Rhodium impurity atoms dissolved in hexagonal WC in P-6m2 (chemical potentials bounded by the elemental phases or spontaneous vacancy formation, competing compounds not considered) was studied in r2SCAN (remark: this method missed its lab check; this route is in doubt), where its equilibrium E_a for C-vacancy-assisted diffusion from the ground-state site, W-rich equals 9.83 eV and its equilibrium activation energy for diffusion by the C vacancy mechanism, relative to its most stable site (C-rich limit) equals 11.22 eV.